Calculated properties

(101) surface of α-cristobalite SiO₂ with 4.9 Q³ silanols per nm², reaction O-Ge(OEt)3* + H2O → O-Ge(OH)(OEt)2* + EtOH (co-reactant's ligand exchange; following O-H* + Ge(OEt)4 → O-Ge(OEt)3* + EtOH; the grafted Ge is bonded to one O of the surface), A_cell = 1.63 nm²
functional: transition-state theory on RPBE//r2SCAN+rVV10
remark: r2SCAN+rVV10 missed its lab check on barriers; a higher saddle may lie on the way
base-10 log of the elementary-step rate constant, in s⁻¹, from the adsorbed initial state at 300 °C: 2.6
base-10 log of the elementary-step rate constant, in s⁻¹, from the adsorbed initial state at 400 °C: 3.9